Simulation summary

r2SCAN+rVV10 gives Pb4Sn11TaTe16 [Cm] a formation energy of -0.26 eV/atom.
r2SCAN gives Sc2VPd9 [P4/mmm] a magnetic moment of 0.00 μB per atom.
r2SCAN gives PdCdAs$_4$O$_{12}$ [P$\bar{3}$1m] a bulk modulus B$_0$ of 159 GPa.
r2SCAN+rVV10 gives Sn$_4$TeS$_3$ [Pm] a V/N of 26.9 A^3/atom.
r2SCANh predicts that Mo$_2$O$_3$ [R$\bar{3}$c] has a magnetic moment of 0.00 μB per atom.
r2SCAN+rVV10, without spin-orbit coupling, averaged at 300 K, over all directions predicts that Cr$_3$TlS$_5$ [C2/m] has a direction-averaged hole mass of 1.18 mₑ.
the study of a defect in HSE06 (with r2SCAN+rVV10's lattice and size correction) gives Cr incorporated on the Ge sublattice (CrGe) in ZnAg$_2$GeTe$_4$ [I$\bar{4}$] a HSE06 acceptor ionisation energy of the defect, measured from the top of the valence band of 0.38 eV and a HSE06 ionization energy of the deepest defect level, measured from the nearer band edge of 0.38 eV.
r2SCAN predicts that In$_2$TeS$_4$ [P4$_2$/mcm] has a bulk modulus B$_0$ of 37 GPa.
r2SCAN, against HSE06's band edges predicts that Mn incorporated on the Ga sublattice (MnGa) in GaN has an E$_C$ − E$_D$ of 1.84 eV, an acceptor ionization energy of 2.10 eV and an energy separation between the deepest defect level and the nearest band edge of 1.36 eV.
r2SCAN predicts that the (001) facet of W$_2$BaO$_6$ [Cmcm] has a γ$_{surf}$ of 1.17 J/m².
r2SCAN+rVV10 predicts that Ba$_4$SbAsO [I4mm] has a bulk modulus B$_0$ of 39 GPa.
HSE06 gives Ga$_2$Zn$_3$CdAg$_2$S$_8$ [P1] a V/N of 21.5 A^3/atom.